Calculated properties

1. TlUO3 in Pm-3m: r2SCAN meta-GGA shear elastic modulus 64 GPa, modulus of elasticity 169 GPa
2. Ta4Se9 in R3m: r2SCAN+rVV10 (remark: the magnetic order is undecided) net spin moment 0.1 Bohr magnetons per atom
3. InBr (indium(I) bromide) in Cmcm: r2SCAN+rVV10 E_f -0.7 eV per atom; vs lab value: formation enthalpy -173.6 kJ/mol (298 K)
4. Sr3P2 (strontium phosphide) in C2/m: r2SCAN meta-GGA net spin moment 0.0 Bohr magnetons per atom
5. GeIr2O6 in Pmma: HSE06 hybrid DFT maximum local magnetic moment 0.32 μ_B, volume magnetization μ_0M 0.00 T
6. Ba12Zn11Zr2SnS28 in Fmm2: HSEsol calculated band-gap energy 1.8 eV
7. MgAl6SiAs8 in P-421m: derived from HSE06, and from the study of doping limits (r2SCAN, against HSE06's band edges) doping-limit window width 0.56 eV
8. Ca4Sn3Te7 in I4/mmm, (1 1 0)-oriented surface: r2SCAN+rVV10 surface energy 0.4 J/m2